DFT results

AlC2V (P63mc, no. 186) | LDA (remark: doubtful: it includes the strain energy of another functional's geometry) | formation energy per atom: 0.2 eV atom⁻¹
In2AlAsSb2 (P3m1), (11-20) surface, 6.7 Å film | r2SCAN | electron affinity: 4.5 eV
Ge3Si2Sn(010) slab (Imm2, no. 44), H-capped slab of thickness 18.2 Å | PBEsol | electron affinity: 3.7 eV
hcp cadmium metal | PBEsol | density of states N(E) averaged over approximately E_F ± 0.4 eV: 0.269 states/eV per atom | direction-averaged Drude plasma frequency: 7.967 eV | intraband plasma energy for polarisation parallel to the basal plane: 7.592 eV | c-axis unscreened plasma energy: 8.669 eV | ρ × λ (directional average): 12.15 10⁻¹⁶ Ω m² | ρλ figure of merit for basal-plane transport: 12.94 10⁻¹⁶ Ω m²
rocksalt titanium mononitride(110) slab (Fm-3m, no. 225), 10.4-Å-thick slab | PW91 (remark: doubtful: it includes the strain energy of another functional's geometry) | surface energy σ: 2.8 J/m2
Cd3Th(0001) slab (P63/mmc, no. 194), 9.8-Å-thick slab | PBEsol | surface energy σ: 1.1 J/m2
Cu2GaO4Sc (P-3m1, no. 164) | revPBE (remark: doubtful: it includes the strain energy of another functional's geometry) | formation energy per atom: -1.7 eV atom⁻¹
BrPPt2 (R3m, no. 160) | PBE+D3(BJ) | atomic volume: 20 A^3/atom
3R-molybdenum(IV) sulfide, 2D sheet, thickness of 3 layers | LDA | harmonic average of the effective mass of holes over crystal directions: 0.704 m_0
GeO8Sn2Zr (I-4, no. 82) | HSE06@PBE | computed maximum gap around the Fermi energy: 3.493 eV | computed occupied-unoccupied gap: 3.493 eV
sodium ferrite (NaFeO2) (R-3m, no. 166), (11-20) surface plane, 8.6-Å-thick slab | PET-OMat-S (machine-learned potential) | surface energy σ: 1.1 J/m2
Co3Mn (Pm-3m), (111) surface, 3.9 Å film | PBEsol (remark: doubtful) | mean NN distance: 2.291 Å | separation of the film's two opposite outermost atomic planes: 1.893 Å | shortest interatomic distance: 2.291 Å